Computed values

RbCa2GaO4 (Cmcm)
functional: DFT-r2SCAN
enthalpy of formation: -2.56 eV atom⁻¹